DFT results

Within r²SCAN+rVV10, PtGeSe in P2_13, no. 198 is found to have a largest principal effective mass of holes of 0.30 mₑ, a splitting between the top two valence bands at the VBM of 0.64 eV, a smallest vertical gap to the next band up among states near the conduction band edge of 0.00 eV, a smallest energy separation to the next band among states near the valence band maximum of 0.30 eV, an energy of the lowest opposite-spin conduction state above the conduction band minimum of 0.00 eV and a magnitude of the exchange splitting of the valence band edge of 0.00 eV.